Simulation summary

| Formula | Symmetry | Case | Method | Remark | Result | measured |
|---|---|---|---|---|---|---|
| monoclinic Na2(CO2)(C2O4) | C2/c | - | GGA-PBEsol | - | volume 14.3 A^3/atom | - |
| (010)-oriented monoclinic Ba2YbSc2S6 surface | C2/c | - | r2SCAN meta-GGA | - | surface energy per unit area 0.37 J/m^2 | - |
| trigonal Y3Cu2AuTe6 | P31m | temperature: 300 | Boltzmann equation in r2SCAN | - | mean κ_lat at T = 300 K obtained by solving the phonon Boltzmann equation with r2SCAN force constants 1.01 W/(m·K); minimum over directions of the lattice thermal conductivity κl at 300 K from r2SCAN Boltzmann transport 0.88 W/(m·K); max-to-min anisotropy ratio of the phonon thermal conductivity at 300 K from r²SCAN BTE calculations 1.22; mean relative phonon linewidth at 300 K (BTE, r2SCAN) 4.20 %; wave-like tunneling fraction of the lattice thermal conductivity at 300 K from the Boltzmann transport equation with r2SCAN 16.41 % | - |
| cubic zirconium selenite | Pa-3 | - | r2SCAN+rVV10 | - | ρ_calc 3.64 g/cm3; energy relative to competing phases 24 meV atom⁻¹; cohesive energy (E_coh) 4.96 eV/atom | Zr(SeO3)2 (phase not stated): density 4.3 g/cm³ |
| (100)-oriented monoclinic ordered Mg0.25Cd0.5Zn0.25Sb surface | Pc | - | r2SCAN meta-GGA | - | surface energy per unit area 0.41 J/m^2 | - |
| monoclinic ordered Ta1.5Nb1.5O5F4 | Cm | - | r2SCAN meta-GGA | - | transport spin polarisation Pt (negative for minority spin) 0.00 %; ωp,min over all directions 2.33 eV; maximum directional plasma frequency ωp,max 3.04 eV; ρλ 28.0 10⁻¹⁶ Ω m²; ρ0λ along the optimal transport axis 22.4 10⁻¹⁶ Ω m²; resistivity–mean free path product along the least favorable axis 33.6 10⁻¹⁶ Ω m² | - |
| (010)-oriented orthorhombic Mn2Pd5Sn surface | Pbam | - | r2SCAN meta-GGA | - | work function 4.67 eV | - |
| cubic LiMgP7 | P213 | - | an optimally tuned hybrid (PBE-based) | - | calculated direct–fundamental bandgap difference (optimally tuned hybrid functional) 0.24 eV; tuned fraction of short-range exact exchange 22.1 %; spread Ω of the Wannier function used in the optimal tuning 4.83 Å² | - |
| Tl2InTaSe4 | I-42m | temperature: 300 | Boltzmann equation in r2SCAN+rVV10 | - | mean relative phonon linewidth at 300 K (BTE, r2SCAN) 15.83 % | - |
| rhombohedral TiSnO3 | R3m | - | HSE06 hybrid DFT | - | total (electronic + ionic) dielectric constant 66.0 | - |
| (101)-oriented tetragonal Na4CaBi2 surface | I-42d | - | r2SCAN+rVV10 | perhaps lowered by a distortion | surface energy per unit area 0.35 J/m^2 | - |
| Ba2BiCdO6 | R-3 | - | r2SCAN meta-GGA | - | ρ_calc 7.43 g/cm3; energy relative to competing phases 62 meV atom⁻¹; cohesive energy (E_coh) 4.28 eV/atom; DOS at EF 0.43 per eV per atom | - |
| rhombohedral In4Sb3 | R-3m | start: r²SCAN | G0W0 from r2SCAN | - | excited-electron lifetime at 2 eV from one-shot GW 11.5 fs; hot-electron inelastic mean free path at 2 eV calculated with G0W0 9.3 nm; quasihole lifetime at 2 eV from one-shot GW 4.6 fs; inelastic scattering length of holes at 2 eV in the G0W0 approximation 3.8 nm; hot-electron inelastic mean free path at 5 eV calculated with G0W0 2.9 nm | - |
| wurtzite GaN | P63mc | - | r2SCAN meta-GGA | - | optical dielectric constant calculated with r2SCAN 5.45 | electronic permittivity 5.47 (wurtzite, 300 K) |
| BNH | Cm | - | r2SCAN+rVV10 | - | net magnetic moment μ 0.00 Bohr magnetons per atom | - |
| cubic ordered Mg0.75Zn0.25O | Pm-3m | - | HSE06 hybrid DFT | - | calculated bandgap energy 4.26 eV | - |
| cubic MgZr3N4 | Pm-3m | element: Mg | r2SCAN, harmonic | - | lowest zone-center optical phonon frequency from r2SCAN (imaginary modes shown as negative) 188 cm⁻¹; r2SCAN wavenumber of the highest optical mode at Γ excluding the non-analytical term 525 cm⁻¹; lowest cell-doubling phonon frequency (r2SCAN, negative if imaginary) 133 cm⁻¹; softest unstable phonon frequency calculated with the r2SCAN functional (negative, or 0 if there is none) 0 cm⁻¹; highest lattice vibrational frequency from the r2SCAN meta-GGA 587 cm⁻¹; first moment of the normalized r2SCAN phonon density of states 357 cm⁻¹ | - |
| rhombohedral Li2CaGe2Te4 | R-3m | - | HSE06 hybrid DFT | - | calculated bandgap energy 2.09 eV | - |
| (001)-oriented monoclinic Cs2KSc(BO3)2 surface | P21 | - | r2SCAN meta-GGA | - | surface energy per unit area 0.28 J/m^2 | - |
| tetragonal ordered AgGa0.5Al0.5Se2 | I-4 | - | r2SCAN meta-GGA | - | λ (r2SCAN, 0.1 holes/atom) 0.39; logarithmic average phonon frequency ω_log at 0.1 holes per atom in r2SCAN 9.2 meV; superconducting critical temperature Tc at a hole doping of 0.1 per atom (anisotropic theory, r2SCAN) 0.3 K; r2SCAN superconducting transition temperature at a doping of 0.1 holes per atom 0.3 K | - |
| Pt2GeO6 | Pnnm | - | r2SCAN meta-GGA | - | ρ_calc 10.01 g/cm3; energy relative to competing phases 17 meV atom⁻¹; cohesive energy (E_coh) 4.59 eV/atom | - |
| monoclinic K6AlVO6 | Cm | - | r2SCAN+U | - | G 19 GPa; elastic modulus (E) 50 GPa | - |
| TeSe2 | C2 | - | AMSET without the carriers' screening of phonons (r2SCAN's bands fitted to HSE06's, with spin-orbit coupling) | - | n-type Seebeck coefficient S (10¹⁹ cm⁻³, 600 K, AMSET) -251 uV/K; electron POP scattering rate at 600 K (undoped crystal) 28.5 per ps; relative contribution of polar optical phonons to electron scattering in the pure crystal at 600 K 60 %; n-type electrical conductivity from AMSET at a carrier density of 10¹⁹ cm⁻³ and T = 600 K 198 S/cm | - |
| rhombohedral BiRhO3 | R3c | - | HSE06 hybrid DFT | - | E_form -0.95 eV/atom | - |
| monoclinic Ba4YBi2TaO12 | Cm | - | G0W0 from r2SCAN | - | minimum vertical gap from one-shot GW before the excitonic correction 2.83 eV | - |
| (210)-oriented orthorhombic TaNiB2 surface | Pnma | non-spin-polarized | GGA-PBEsol | - | surface energy per unit area 2.97 J/m^2 | - |
| BaLaOF3 | P4/nmm | - | r2SCAN, at 300 K with vibrations | - | vibrationally corrected r²SCAN volume at 300 K 18.05 A^3/atom | - |
| rhombohedral ZnPtF6 | R-3 | - | r2SCAN meta-GGA | - | G 27 GPa; elastic modulus (E) 67 GPa | - |
| tetragonal NiCuSi4 | P4/mmm | spin-orbit: if heavy | r2SCAN meta-GGA | - | ω_log (r2SCAN, with any SOC correction) 13.0 meV; clean-limit λL (r2SCAN, SOC-corrected where applicable) 39 nm; clean-limit coherence length (r2SCAN, with any SOC correction) 303 nm; spread of the SC gap Δ(k) over the FS (r2SCAN, incl. any SOC correction) 43 %; electron–phonon coupling constant times mean square phonon energy (r2SCAN, including any spin–orbit correction) 271 meV² | - |
| monoclinic Cu2ZnGeTe4 | Pc | temperature: 300 | derived from AMSET without the carriers' screening of phonons (r2SCAN's bands fitted to HSE06's, with spin-orbit coupling), and from the phonons' Boltzmann equation (r2SCAN) | - | figure of merit zT at 600 K and optimal hole doping, with κl scaled from its 300 K value 0.44 | - |
| SiB4O8 | P4322 | - | DD-r2SCANH | - | Eg^dir − Eg (DD-r2SCANH) 0.09 eV | - |
| KBaTlGe | F-43m | - | r2SCAN meta-GGA | - | E_form -0.23 eV/atom | - |